Computed values

tetragonal Mo2CoNi in I4/mmm, neutral molybdenum-on-cobalt antisite, 32-atom supercell, referenced to the pure elements | GGA-PBEsol | E_f: 0.84 eV
orthorhombic Zn6S3Se2Te in C222, neutral vacant selenium site, 24-atom supercell, referenced to the pure elements | SevenNet-l3i5+D3(BJ) (machine-learned potential) | E_f: 3.71 eV